DFT results

In2GaP3 [P3m1], neutral In-on-P antisite (next to 4 In), under +0.5% of biaxial strain in the (0001) plane ({111} on the underlying cubic axes), 24-atom cell, from the pure elements; MACE-MPA-0 (machine-learned potential); formation energy: 1.98 eV